First-principles data

Compound	Symmetry	Case	Functional	Remark	Conduction-band effective mass [m_0]
GaAlP2	R3m	+1% biaxial strain in the (11-20) plane	DFT-PBE	doubtful	0.39